Calculated properties

We ran r2SCAN+rVV10 with HSE06 band edges on cubic SrN2O6(110) deposited on SiC(110) [F-43m] and found that its valence offset (film less substrate) is -3.70 eV and its conduction offset (film less substrate) is -0.14 eV. When α-CaF2(110) deposited on tetragonal BaO2(001) is calculated with r2SCAN+rVV10 with HSE06 band edges, the valence offset (film less substrate) is -3.76 eV and the conduction offset (film less substrate) is 1.87 eV. When tetragonal TeO2(101) with a cubic FeNi3(111) overlayer is calculated with r2SCAN+rVV10 with HSE06 band edges (remark: this method failed a lab check: a barrier's change between two metals on one substrate), the electron barrier is 2.20 eV and the hole barrier is 1.93 eV. When I4/mmm VNi3(001) on Pnma Ni2Si(001) is calculated with r2SCAN+rVV10, the work of separation is 4.72 J/m², the shortest distance across is 2.29 Å and the contact potential is 0.24 eV.